First-principles data

At the DFT (LDA) level, a two-dimensional crystal of PtSSe (+4.8% biaxial strain in its plane) (remark: doubtful) shows an ionization potential of 6.16 eV. According to DFT (r2SCAN), a two-dimensional crystal of MoS<sub>2</sub> (moly disulfide) (+1% uniaxial strain along a shortest lattice vector) has an ionization potential of 6.08 eV. According to DFT-PBE, a sheet of SnSSe (-0.8% biaxial strain in its plane) (remark: doubtful) has an ionization potential of 6.52 eV. At the PBE+D3 level, a sheet of Sb2Te3 shows an ionization potential of 4.90 eV.